DFT results

Al2SbAs (P-4m2) / revPBE+D3(BJ) (remark: doubtful: it includes the strain energy of another functional's geometry) / excess enthalpy over a mechanical mixture of F-43m AlSb and F-43m AlAs: 31.76 meV atom⁻¹